First-principles data

Zn4SSeTe2 [Cm], +1.5% uniaxial strain along [010] | hybrid DFT (HSE06) | length of lattice vector a 13.73 Å | length of lattice vector b 4.207 Å | c 7.141 Å | mass density 5.141 g/cm3 | average nearest-neighbor distance 2.463 Å | smallest first-neighbour distance of tellurium 2.593 Å
FePtPdCu [F222] | DFT (r2SCAN) | length of lattice vector a 5.587 Å | length of lattice vector b 5.589 Å | c 6.960 Å | mass density 12.86 g/cm3 | average nearest-neighbor distance 2.633 Å | average distance d_avg from Fe to the 12 nearest atoms 2.687 Å
CuInSSe [I212121] | DFT (PBEsol) | length of lattice vector a 5.611 Å | length of lattice vector b 5.622 Å | c 11.34 Å | mass density 5.376 g/cm3 | average nearest-neighbor distance 2.363 Å
CdZn2HgSeTe3 [Cm], -1% (001) biaxial strain | hybrid DFT (HSE06) | length of lattice vector a 8.735 Å | length of lattice vector b 8.703 Å | c 6.366 Å | mass density 6.215 g/cm3 | average nearest-neighbor distance 2.617 Å | smallest first-neighbour distance of tellurium 2.657 Å
InGa3Te2Se2 [R3m], -0.5% (0001) biaxial strain | r2SCAN+D3(BJ) | length of lattice vector a 3.955 Å | c 50.25 Å | mass density 5.395 g/cm3 | average nearest-neighbor distance 2.553 Å | smallest first-neighbour distance of selenium 2.519 Å | d_max from Se to its first coordination shell 2.522 Å
WRh [Pmma], +1.2% (010) biaxial strain | DFT (r2SCAN) | length of lattice vector a 4.478 Å | length of lattice vector b 2.724 Å | c 4.878 Å | mass density 16.00 g/cm3 | average nearest-neighbor distance 2.724 Å | smallest first-neighbour distance of rhodium 2.724 Å
Ca3CoC4 [C2/m], -1% (100) biaxial strain | DFT (r2SCAN) | length of lattice vector a 15.32 Å | length of lattice vector b 3.552 Å | c 4.566 Å | mass density 3.118 g/cm3 | average nearest-neighbor distance 1.836 Å | smallest first-neighbour distance of cobalt 1.799 Å
PdTeO3 [P21/m], +0.5% biaxial strain in the (001) plane | r2SCAN+rVV10 | length of lattice vector a 3.903 Å | length of lattice vector b 6.276 Å | c 6.364 Å | mass density 6.156 g/cm3 | average nearest-neighbor distance 1.929 Å | smallest first-neighbour distance of tellurium 1.889 Å
Ga3AsSb2 [P3m1], 6 GPa | DFT (r2SCAN) | length of lattice vector a 4.112 Å | c 10.09 Å | mass density 5.931 g/cm3 | average nearest-neighbor distance 2.484 Å | smallest first-neighbour distance of arsenic 2.396 Å | d_max from As to its first coordination shell 2.477 Å
HHgCl3 [P-1] | HSE06+D3 | length of lattice vector a 4.069 Å | length of lattice vector b 7.612 Å | c 9.314 Å | mass density 3.761 g/cm3 | average nearest-neighbor distance 1.904 Å | smallest first-neighbour distance of chlorine 1.287 Å
CoNiCuSn2 [P3m1], -2% (11-20) biaxial strain | DFT (r2SCAN) | length of lattice vector a 4.131 Å | c 5.045 Å | mass density 9.159 g/cm3 | average nearest-neighbor distance 2.473 Å | smallest first-neighbour distance of copper 2.518 Å | d_max from Cu to its first coordination shell 2.900 Å
In2Ga3N5 [I-4m2], 2 GPa | DFT (r2SCAN) | length of lattice vector a 3.295 Å | c 23.58 Å | mass density 6.602 g/cm3 | average nearest-neighbor distance 2.010 Å | average distance from the Ga site to its 4 nearest neighbors 1.963 Å
MgHfAg4 [Cmmm], 3 GPa | DFT (r2SCAN) | length of lattice vector a 4.858 Å | length of lattice vector b 8.850 Å | c 4.883 Å | mass density 10.04 g/cm3 | average nearest-neighbor distance 2.840 Å | smallest first-neighbour distance of hafnium 2.840 Å
strontium monotelluride [P6_3/mmc], 1.5 GPa | hybrid DFT (HSE06) | length of lattice vector a 4.586 Å | c 8.011 Å | mass density 4.898 g/cm3 | average nearest-neighbor distance 3.320 Å | smallest first-neighbour distance of tellurium 3.320 Å | d_max from Te to its first coordination shell 3.320 Å; vs measured: SrTe (rock-salt, Fm-3m) at ambient pressure: density 4.83 g/cm³
Cs2GeCl5Br [I4mm], +1.6% strain applied along the [110] axis | hybrid DFT (HSE06) | length of lattice vector a 7.580 Å | c 10.43 Å | mass density 3.301 g/cm3 | average nearest-neighbor distance 2.643 Å | smallest first-neighbour distance of bromine 2.484 Å | d_max from Br to its first coordination shell 2.484 Å
Ti2Ge5C7 [R3m] | DFT (r2SCAN) | length of lattice vector a 3.260 Å | c 56.16 Å | mass density 5.232 g/cm3 | average nearest-neighbor distance 1.989 Å | smallest first-neighbour distance of carbon 1.964 Å | d_max from C to its first coordination shell 2.067 Å